organosilicate glass (SiCOH) with CH3/Si = 2/3 (Si$_{27}$C$_{18}$O$_{45}$H$_{54}$ model), reaction Si-CH3 + H2 → Si-H + CH4 of one molecule with one Si-CH3 bond, at one 1.84 Å bond picked for a low transition state, with the attacked Si bonded to 3 O and 1 C, and the leaving C to 3 H and 1 Si at angles of 110°, 111° and 112° to the bond by transition-state theory on r²SCAN+rVV10 (remark: not checked against measurements; the glass is a bond-switching model; other bonds change too; may be several orders of magnitude too high; no tunnelling or back reaction) => log10 of the reaction rate constant k in s⁻¹ at 25 °C, starting from the molecular precursor state beside the bond -41.1, decadic logarithm of the rate in s⁻¹, normalised per bond, with the dissolved molecules in equilibrium with 1 bar of gas at 25 °C -43.3
gas-phase reaction Al(C2H5)2(acac) → Al(CH3C(O)CHC(CH2)O)(C2H5) + C2H6, acac: acetylacetonate by transition-state theory on CCSD(T)//PBE0-D3(BJ) with Lindemann falloff (remark: the same calculation in ωB97M-V missed its lab check on main-group rates) => log10 of the first-order rate constant in s⁻¹ at 300 °C under 100 Pa of N$_{2}$ -8.0